monoclinic FePS (space group P2₁/c, monoclinic), wavelength: 850, thickness: 800, diameter: 10, bias: 2.8, gap: HSE06, bands: semilocal; HSE06, without spin-orbit coupling; computed band gap in the photodiode: 1.19 eV
CdZn4Te5 (space group P3m1); DFT-HSE06; net moment: 0.00 μB per atom
orthorhombic Y₂Ge (space group Pnma, orthorhombic); r2SCAN+rVV10; largest atomic moment: 0.40 μB; magnetisation: 0.28 T; size of the spin polarisation at Fermi level: 3 %; lead of parallel spins over the best other order: 19 meV per magnetic atom
Li2HfO3 (space group Cmmm); DFT-HSE06; computed band gap: 5.71 eV
LaLu3S6 (space group P21/m), (10-1) surface; DFT-r2SCAN; surface energy: 0.80 J/m²
monoclinic Ca₅MnO₆ (space group C2/m, monoclinic); DFT-HSE06; computed least direct gap: 4.44 eV
tetragonal Co₄Be₃B (space group P4/mmm, tetragonal); DFT-PBEsol (remark: the magnetic order is undecided); net moment: 0.08 μB per atom
tetragonal Ag₂GaAlTe₄ (space group I4̄, tetragonal), temperature: 300; DFT-HSE06; lattice thermal conductivity along c at 300 K by the Boltzmann equation in HSE06: 1.95 W/(m K)